GGA-PBEsol gives B1 MgO with 4 substitutional Be on the Mg sublattice per 16-formula-unit supercell (epitaxial (001) film, in-plane biaxial strain of 0%, single quasirandom supercell with P1 symmetry, a ≤ b in pseudocubic notation) (remark: not checked against measurements) a lattice constant a of 4.163 Å, a length of lattice vector b of 4.168 Å, a cell length c of 4.197 Å, a cell volume per formula unit of 18.19 Å^3 and a max(abs(α − 90°), abs(β − 90°), abs(γ − 90°)) of 1.4 °.
LDA gives zinc blende Al0.67Sc0.33N doped with Hf on 18.8% of cation sites, charge-compensated by cation vacancies on 6.25% of cation sites (zero stress, one Al20Sc16Hf9N48 special quasirandom structure (SQS)) (remark: not checked against measurements) an a of 4.612 Å.
LDA gives rocksalt-structured AlN with substitutional Ge (6.25% of cation sites) and charge-compensating cation vacancies (2.08% of cation sites) (zero stress, one Al44Ge3N48 special quasirandom structure (SQS)) (remark: not checked against measurements) an a of 4.020 Å.
LDA predicts that TiO2 in the rutile structure with 2 N in place of O and 1 vacant O site for every 8 formula units (lowest-energy ordering found, stress-free Imm2 structure, ideal rutile setting with a ≤ b) (remark: not checked against measurements) has a lattice constant a of 4.570 Å, a length of lattice vector b of 4.570 Å, a cell length c of 2.963 Å, a cell volume per formula unit of 30.94 Å^3 and a max(abs(α − 90°), abs(β − 90°), abs(γ − 90°)) of 1.8 °.
r²SCAN gives La-substituted Al0.83Sc0.17N in the rocksalt structure (La cation-site fraction 2.08%) (zero stress, one Al39Sc8LaN48 special quasirandom structure (SQS)) (remark: not checked against measurements) an a of 4.173 Å.
r²SCAN+rVV10 predicts that Al0.67Sc0.33N in the sodium chloride structure with Mg occupying 6.25% of the cation positions and 2.08% of the N positions left vacant to balance the charge (zero stress, one Al29Sc16Mg3N47 special quasirandom structure (SQS)) (remark: not checked against measurements) has an a of 4.234 Å.
r²SCAN+rVV10 predicts that hexagonal GaN (layered, basal planes fixed flat) with 6.25% Zn cation-site occupancy and a compensating N-site vacancy fraction of 2.08% (zero stress, one Ga45Zn3N47 special quasirandom structure (SQS)) (remark: not checked against measurements) has an a of 3.322 Å and a c-axis length of 4.663 Å.
GGA-PBEsol predicts that wurtzite GaN co-doped with Sr (4.17% of cation sites) and Sn (4.17% of cation sites) (zero stress, one Ga44Sr2Sn2N48 special quasirandom structure (SQS)) (remark: not checked against measurements) has an a of 3.227 Å and a c-axis length of 5.242 Å.
GGA-PBEsol predicts that wurtzite Al0.75Sc0.25N with La on 4.17% of the cation sites (stress-free, one quasi-random Al34Sc12La2N48 cell) (remark: not checked against measurements) has an a of 3.257 Å and a c-axis length of 5.051 Å.
GGA-PBEsol gives layered hexagonal GaN alloyed with La (8.33% of the cation sublattice), flat layers imposed (epitaxial constraint: wurtzite-phase (0001), biaxial strain +3%, single quasirandom configuration, Ga44La4N48) (remark: not checked against measurements) an a of 3.350 Å and a c-axis length of 4.897 Å.
GGA-PBEsol predicts that rock salt AlN with Gd on 8.33% of the cation sites (stress-free, one quasi-random Al44Gd4N48 cell) (remark: not checked against measurements) has an a of 4.154 Å.
LDA predicts that layered hexagonal (held flat) Al0.83Sc0.17N with Y on 4.17% of the cation sites (stress-free, one quasi-random Al38Sc8Y2N48 cell) (remark: not checked against measurements) has an a of 3.369 Å and a c-axis length of 4.226 Å.